lithium ruthenate in C2/c, #15 was studied in DFT-r2SCAN, where its total magnetic moment per atom equals 0.3 μ_B/atom.
Within DFT-r2SCAN, AlB2-type yttrium diboride is found to have an elastic shear modulus of 158 GPa and a Young's modulus of 360 GPa.
Within DFT-r2SCAN, Na3CoO4 in I-42m, #121 is found to have a density of 2.95 g cm⁻³ and an atomization energy per atom of 3.78 eV atom⁻¹.
Within DFT-r2SCAN, Ta5Zn18 in C2/m, #12 is found to have a formation energy of 0.0 eV atom⁻¹.
Li2FeO3 in P-1, #2 was studied in PBEsol+DMFT at 600 K, where its relative spectral weight of the magnetic ions at the poorer edge of that gap equals 40 %.
Ca2AsI in R-3m, #166 was studied in DFT-HSE06, where its calculated smallest direct band-gap energy E_g,dir equals 2.56 eV.
LiCo2VS4 in Fmm2, #42 was studied in a study of an altermagnet's splitting in HSE06 (with r²SCAN's k-mesh correction), where its average altermagnetic spin splitting (HSE06) equals 0.053 eV.
Within DFT-PBE, Li2BaZnSbAs in C2/m is found to have a total magnetic moment per atom of 0.0 μ_B/atom.
Within DFT-r2SCAN, UOF2 in Cmcm, #63 is found to have a V/N of 12 Å³/atom.
Within r²SCAN+rVV10, PtAuSe3 in P2/m (remark: the crystal is unstable) is found to have an energy released on O2 uptake of 2.25 eV per molecule.
Li7Rh in Fm-3m, #225 was studied in DFT-r2SCAN, where its V/N equals 16 Å³/atom.
KCaAu2P2 in P-3m1, #164 was studied in DFT-r2SCAN, where its bulk modulus K equals 59 GPa.
CoNi2CuAl2 in P-3m1, #164 was studied in DFT-r2SCAN, where its formation energy equals -0.4 eV atom⁻¹.
Within DFT-HSE06, SrBi2O6 in P-31m, #162 is found to have a calculated smallest direct band-gap energy E_g,dir of 3.05 eV and a density of 6.97 g cm⁻³.
TaVP in Pnma, #62 was studied in DFT-r2SCAN, where its density equals 10.55 g cm⁻³, its energy above the convex hull of competing phases equals -69 meV atom⁻¹, its atomization energy per atom equals 6.25 eV atom⁻¹ and its density of states at the Fermi energy equals 0.57 per eV per atom.
SrZn2P2 in P-3m1 was studied in DFT-r2SCAN, where its density equals 4.55 g cm⁻³, its energy above the convex hull of competing phases equals -98 meV atom⁻¹ and its atomization energy per atom equals 3.14 eV atom⁻¹.